With HSE06 ΔSCF on r2SCAN+rVV10 geometries, we obtain for a C atom (in C6H19N3Sn; bonded to 3 H and N; one of 6 alike) of reacted Sn(NMe2)4 (split into C6H19N3Sn (with H from the slab, on Si) and C2H6N (on Si)) on Si(100)-(2×1), with one OH and one H on each dimer, and every OH on the same side of the row (coverage 0.85 per nm²) (remark: not checked against measurements; other products may be lower) a core-level C 1s binding-energy shift (relative to C bonded to 3 H and N in gaseous Sn(NMe2)4) of -0.42 eV.
Calculations on a Zn atom (with a share of the trapped electrons; neighbours O at 1.96, 2.03 and 2.05 Å; nearest metal In at 2.67 Å; 1.94 Å from the defect) at an O vacancy holding one H (charge -1; as H on metal; the missing O was bonded to 1 In, 1 Ga and 1 Zn; nearest metals In at 1.8 Å, Zn at 1.9 Å, Ga at 2.1 Å, In at 2.7 Å and In at 3.5 Å) in amorphous-phase InGaZnO4 with r2SCAN meta-GGA (remark: a learned potential made the glass; it may ionize in a larger cell; metals trap two of the electrons, and in HSE06 such forms are almost never as stable as charge +1) yield a gain of s electrons in the atom's sphere (relative to the same atom without the defect) of 0.06.